DFT results

derived from HSE06, and from the study of self-trapping (r2SCAN, with the carrier's self-interaction removed), with any spin-orbit correction gives orthorhombic Na₄O₄Ti (space group Cmcm, no. 63) a theoretical bandgap with any SOC correction, minus the depth of the hole polaron level of 3.29 eV.
derived from HSE06, and from the study of self-trapping (r2SCAN, with the carrier's self-interaction removed), with any spin-orbit correction gives Sr3Ga2O6 (space group I4/mmm) a theoretical bandgap with any SOC correction, minus the depth of the hole polaron level of 1.98 eV.